Computed values

LiH3NCl [P21] by HSE06+D3 → mean distance from the Cl site to its 7 nearest neighbours 2.621 Å